Formula; Symmetry; System; Functional; Remark; Result
low-density non-crystalline InGaZnO4 (mass density 5.24 g/cm³); -; "Ga atom (neighbours O at 1.83, 1.85 and 1.93 Å; H at 1.57 Å; nearest metal Ga at 2.99 Å; 1.57 Å from the defect) at an O vacancy holding two H (charge 0; as two H on metals; the missing O was bonded to 2 Ga and 1 Zn; nearest metals Zn at 1.7 Å, Ga at 2.0 Å, Ga at 2.7 Å, Zn at 2.8 Å and Zn at 3.5 Å)"; r2SCAN ΔSCF; "not checked against measurements; a learned potential made the glass; includes a lasting rearrangement of the glass"; ΔE_B(Ga 2p) with respect to the pristine-film Ga average 0.23 eV
beta-gallium oxide; C2/m, No. 12; substitutional Hf on the Ga site, charge +1, on the Ga site with 6 O at 1.94 to 2.07 Å, atom: Ga with 6 O at 1.92 to 2.13 Å, 3.1 Å from the defect; r2SCAN ΔSCF; such values missed their lab check, which had only other elements; "Ga 2p BE shift referenced to the same crystallographic site in the pristine host 0.48 eV; Ga 2p core-level binding energy shift relative to the average over Ga sites in the perfect crystal 0.43 eV; Ga 2p BE shift due to initial-state effects, relative to the same lattice site in the pristine bulk 0.49 eV; final-state contribution to the Ga 2p core-level shift relative to the same site in the perfect crystal -0.01 eV"